DFT results

formula & space group & functional & result \\
\hline
Ba2SnAsP & P21/m & r2SCAN+rVV10 & electrons per atom (filled shells, Ba 5p) 6.0; band centre from the valence band top (filled shells, Ba 5p) -13.66 eV; electrons per atom (filled shells, Sn 5s) 1.6; band centre from the valence band top (filled shells, Sn 5s) -7.21 eV; electrons per atom (filled shells, Sn 5p) 2.7; electrons per atom (filled shells, As 4s) 1.8 \\
Ga2In5Au12 & C2/m & DFT (r2SCAN) & electrons per atom (filled shells, Ga 4s) 1.3; band centre from the Fermi level (filled shells, Ga 4s) -7.15 eV; electrons per atom (filled shells, Ga 4p) 2.5; band centre from the Fermi level (filled shells, Ga 4p) -4.25 eV \\
Ga7Zn2Ag2 & C2/c & DFT (r2SCAN) & electrons per atom (filled shells, Ga 4p) 2.2; band centre from the Fermi level (filled shells, Ga 4p) -3.63 eV \\
Ru2MnTi3 & P4/mmm & DFT (r2SCAN) & electrons per atom (filled shells, Ti 3d) 2.8; band centre from the Fermi level (filled shells, Ti 3d) -2.31 eV; electrons per atom (filled shells, Mn 3d) 5.8; band centre from the Fermi level (filled shells, Mn 3d) -2.24 eV; electrons per atom (filled shells, Ru 4d) 7.4; band centre from the Fermi level (filled shells, Ru 4d) -2.94 eV \\
NbOCl2 (niobium(IV) oxychloride) & C2/m & r2SCAN+rVV10 & electrons per atom (filled shells, Nb 4d) 3.1; band centre from the valence band top (filled shells, Nb 4d) -3.46 eV; electrons per atom (filled shells, O 2p) 4.8; band centre from the valence band top (filled shells, O 2p) -3.79 eV; electrons per atom (filled shells, Cl 3p) 5.3; band centre from the valence band top (filled shells, Cl 3p) -3.51 eV \\
Hg2ReO6H & Cm & r2SCAN+rVV10 & electrons per atom (filled shells, Hg 5d) 9.8; band centre from the valence band top (filled shells, Hg 5d) -4.81 eV; electrons per atom (filled shells, Re 5d) 3.9; band centre from the valence band top (filled shells, Re 5d) -4.45 eV; electrons per atom (filled shells, O 2p) 4.8; band centre from the valence band top (filled shells, O 2p) -2.40 eV \\
CrMo2S4 & C2/c & DFT (r2SCAN) & electrons per atom (filled shells, Cr 3d) 4.8; band centre from the Fermi level (filled shells, Cr 3d) -2.64 eV; electrons per atom (filled shells, Mo 4d) 5.2; band centre from the Fermi level (filled shells, Mo 4d) -3.52 eV; electrons per atom (filled shells, S 3p) 4.5; band centre from the Fermi level (filled shells, S 3p) -4.83 eV \\
Rb2MnCrS4 & Fddd & r2SCAN+rVV10 & electrons per atom (filled shells, S 3p) 4.8; band centre from the valence band top (filled shells, S 3p) -2.80 eV \\
Y2RuIrIn & Imm2 & DFT (r2SCAN) & electrons per atom (filled shells, Y 4d) 2.0; band centre from the Fermi level (filled shells, Y 4d) -2.37 eV; electrons per atom (filled shells, Ru 4d) 7.5; band centre from the Fermi level (filled shells, Ru 4d) -2.04 eV; electrons per atom (filled shells, Ir 5d) 8.0; band centre from the Fermi level (filled shells, Ir 5d) -2.78 eV \\
Sc3SiN & P4/mbm & DFT (r2SCAN) & electrons per atom (filled shells, Sc 3d) 1.8; band centre from the Fermi level (filled shells, Sc 3d) -2.52 eV; electrons per atom (filled shells, Si 3p) 3.4; band centre from the Fermi level (filled shells, Si 3p) -2.81 eV; electrons per atom (filled shells, N 2p) 4.2; band centre from the Fermi level (filled shells, N 2p) -4.58 eV \\
PdThLiGe2 & I-4m2 & DFT (r2SCAN) & electrons per atom (filled shells, Ge 4s) 1.3; band centre from the Fermi level (filled shells, Ge 4s) -8.74 eV; electrons per atom (filled shells, Ge 4p) 3.0; band centre from the Fermi level (filled shells, Ge 4p) -2.76 eV \\
Zn2Pt4Ni3 & C2/m & DFT (r2SCAN) & electrons per atom (filled shells, Ni 3d) 8.8; band centre from the Fermi level (filled shells, Ni 3d) -1.97 eV; electrons per atom (filled shells, Pt 5d) 9.2; band centre from the Fermi level (filled shells, Pt 5d) -3.53 eV; electrons per atom (filled shells, Zn 3d) 10; band centre from the Fermi level (filled shells, Zn 3d) -7.33 eV \\
CaLaPd2Ge4 & Amm2 & DFT (r2SCAN) & electrons per atom (filled shells, La 5d) 2.1; band centre from the Fermi level (filled shells, La 5d) -2.56 eV; electrons per atom (filled shells, La 4f) 0.2; band centre from the Fermi level (filled shells, La 4f) -1.80 eV; electrons per atom (filled shells, Pd 4d) 9.2; band centre from the Fermi level (filled shells, Pd 4d) -3.84 eV \\
HfS2 & R-3m & r2SCAN+rVV10 & electrons per atom (filled shells, Hf 5d) 2.6; electrons per atom (filled shells, S 3p) 4.6; band centre from the valence band top (filled shells, S 3p) -2.46 eV \\
RuMn3Sc2 & P6_3/mmc & DFT (r2SCAN) & electrons per atom (filled shells, Sc 3d) 1.9; band centre from the Fermi level (filled shells, Sc 3d) -1.81 eV; electrons per atom (filled shells, Mn 3d) 5.7; band centre from the Fermi level (filled shells, Mn 3d) -2.91 eV; electrons per atom (filled shells, Ru 4d) 7.6; band centre from the Fermi level (filled shells, Ru 4d) -2.37 eV \\
In2Zn3O6 & P2_1/m & DFT (r2SCAN) & electrons per atom (filled shells, O 2p) 5.1; band centre from the valence band top (filled shells, O 2p) -2.66 eV \\
TaAuS3 & Pnma & DFT (r2SCAN) & electrons per atom (filled shells, Au 5d) 9.5; band centre from the valence band top (filled shells, Au 5d) -3.98 eV; electrons per atom (filled shells, Ta 5d) 3.6; electrons per atom (filled shells, S 3p) 4.5; band centre from the valence band top (filled shells, S 3p) -3.44 eV \\
C14H16F5N3O & P-1 & r2SCAN+rVV10 & electrons per atom (filled shells, C 2p) 2.5; band centre from the valence band top (filled shells, C 2p) -5.72 eV; electrons per atom (filled shells, H 1s) 0.6; band centre from the valence band top (filled shells, H 1s) -5.26 eV; electrons per atom (filled shells, O 2p) 4.3; band centre from the valence band top (filled shells, O 2p) -4.52 eV \\
Ti2CrTe6 & P-3m1 & r2SCAN+rVV10 & electrons per atom (filled shells, Te 5p) 4.3; band centre from the Fermi level (filled shells, Te 5p) -2.73 eV \\
InScBi2O6 & R3 & DFT (r2SCAN) & electrons per atom (filled shells, Bi 6s) 1.7; band centre from the valence band top (filled shells, Bi 6s) -8.13 eV; electrons per atom (filled shells, Bi 6p) 1.3; band centre from the valence band top (filled shells, Bi 6p) -3.34 eV; electrons per atom (filled shells, Sc 3d) 1.2; band centre from the valence band top (filled shells, Sc 3d) -2.69 eV \\
Ni2CoPdTe6 & R3 & DFT (r2SCAN) & electrons per atom (filled shells, Te 5s) 1.9; band centre from the Fermi level (filled shells, Te 5s) -11.84 eV; electrons per atom (filled shells, Te 5p) 4.2; band centre from the Fermi level (filled shells, Te 5p) -3.65 eV \\
Cr2CAs & R-3m & DFT (r2SCAN) & electrons per atom (filled shells, Cr 3d) 5.0; band centre from the Fermi level (filled shells, Cr 3d) -2.63 eV; electrons per atom (filled shells, C 2p) 3.4; band centre from the Fermi level (filled shells, C 2p) -4.23 eV; electrons per atom (filled shells, As 4s) 1.6; band centre from the Fermi level (filled shells, As 4s) -11.46 eV \\
Ba5Ge2Sb & I4/mcm & DFT (r2SCAN) & electrons per atom (filled shells, Ba 5p) 6.0; band centre from the Fermi level (filled shells, Ba 5p) -14.44 eV; electrons per atom (filled shells, Ge 4s) 1.7; band centre from the Fermi level (filled shells, Ge 4s) -7.68 eV; electrons per atom (filled shells, Ge 4p) 4.0; band centre from the Fermi level (filled shells, Ge 4p) -1.50 eV \\
Zn4Ag5Ca2 & Immm & DFT (r2SCAN) & electrons per atom (filled shells, Ag 4d) 9.9; band centre from the Fermi level (filled shells, Ag 4d) -5.05 eV; electrons per atom (filled shells, Zn 3d) 10; band centre from the Fermi level (filled shells, Zn 3d) -7.51 eV \\
VAl3Mg2S8 & R-3m & DFT (r2SCAN) & electrons per atom (filled shells, Al 3p) 1.7; electrons per atom (filled shells, V 3d) 3.5; band centre from the valence band top (filled shells, V 3d) -1.48 eV; electrons per atom (filled shells, S 3p) 4.9; band centre from the valence band top (filled shells, S 3p) -2.74 eV \\
PtC10N2H10Cl2 & P-1 & r2SCAN+rVV10 & electrons per atom (filled shells, N 2p) 3.5; band centre from the valence band top (filled shells, N 2p) -5.97 eV; electrons per atom (filled shells, H 1s) 0.7; band centre from the valence band top (filled shells, H 1s) -6.41 eV; electrons per atom (filled shells, Pt 5d) 8.5; band centre from the valence band top (filled shells, Pt 5d) -1.64 eV \\
ordered Pd3Sn0.75Ge0.25 & P4/mmm & DFT (r2SCAN) & electrons per atom (filled shells, Pd 4d) 9.3; band centre from the Fermi level (filled shells, Pd 4d) -2.69 eV; electrons per atom (filled shells, Sn 5s) 1.4; band centre from the Fermi level (filled shells, Sn 5s) -7.43 eV; electrons per atom (filled shells, Sn 5p) 2.4; band centre from the Fermi level (filled shells, Sn 5p) -4.19 eV \\
SmPd2Al3 & P6/mmm & DFT (r2SCAN) & electrons per atom (filled shells, Sm 5d) 2.1; band centre from the Fermi level (filled shells, Sm 5d) -2.16 eV; electrons per atom (filled shells, Pd 4d) 9.3; band centre from the Fermi level (filled shells, Pd 4d) -3.68 eV; electrons per atom (filled shells, Al 3p) 2.3; band centre from the Fermi level (filled shells, Al 3p) -3.21 eV \\
TiCe3Li3S8 & R-3m & DFT (r2SCAN) & electrons per atom (filled shells, Ce 5d) 1.8; electrons per atom (filled shells, Ce 4f) 1.2; band centre from the Fermi level (filled shells, Ce 4f) -0.47 eV; electrons per atom (filled shells, Ti 3d) 2.5; band centre from the Fermi level (filled shells, Ti 3d) -3.74 eV; electrons per atom (filled shells, S 3p) 4.8 \\
Ga3In2Sr3 & Cmcm & DFT (r2SCAN) & electrons per atom (filled shells, In 5s) 1.2; band centre from the Fermi level (filled shells, In 5s) -5.73 eV; electrons per atom (filled shells, In 5p) 2.4; band centre from the Fermi level (filled shells, In 5p) -2.50 eV; electrons per atom (filled shells, Ga 4s) 1.3; band centre from the Fermi level (filled shells, Ga 4s) -6.04 eV \\
AlFe6Si & P4/mmm & DFT (r2SCAN) & electrons per atom (filled shells, Fe 3d) 6.8; band centre from the Fermi level (filled shells, Fe 3d) -2.62 eV; electrons per atom (filled shells, Al 3p) 2.7; band centre from the Fermi level (filled shells, Al 3p) -3.79 eV; electrons per atom (filled shells, Si 3p) 3.3; band centre from the Fermi level (filled shells, Si 3p) -4.61 eV \\
Mn4Be3Ge3O12Se & P-43n & r2SCAN+U & electrons per atom (filled shells, Mn 3d) 5.2; band centre from the valence band top (filled shells, Mn 3d) -2.20 eV; electrons per atom (filled shells, Ge 4s) 0.5; band centre from the valence band top (filled shells, Ge 4s) -8.11 eV; electrons per atom (filled shells, Ge 4p) 1.0; band centre from the valence band top (filled shells, Ge 4p) -5.06 eV \\